According to HSE, cubic Cs2TlInI6 in No. 225 has a computed band gap of 1.24 eV.